{"formula": "IrPdSn2", "sg": "Pmc21", "xc": "DFT (r2SCAN)", "unscreened Drude plasma frequency ħω_p [eV]": 4.22, "lowest bare plasma energy over all polarisations [eV]": 3.27, "lowest plasmon excitation energy [eV]": 15.54, "quasi-static Q_LSPR (−ε1/ε2) at 633 nm": 0.17, "solar absorptance of an opaque sample [%]": 42, "visible light transmittance of a 10 nm film [%]": 29}
{"formula": "AgZnCr4Se8", "sg": "F-43m", "xc": "DFT (r2SCAN)", "remark": "metallic, and in good metals electrons carry most of the heat", "K/G": 3.45, "vl [km/s]": 4.28, "S-wave velocity VS [km/s]": 1.96, "vm [km/s]": 2.21, "ΘD [K]": 237, "κ_min [W/m·K]": 0.59}
{"formula": "Mg2TeS", "sg": "P3m1", "xc": "r2SCAN + spin-orbit coupling", "SOC-induced valence-band spin splitting [meV]": 0.00, "magnitude of the conduction-band spin splitting [meV]": 0.00}
{"formula": "CaNbIr", "sg": "P4/nmm", "xc": "DFT (r2SCAN)", "computed E_gap [eV]": 0.00}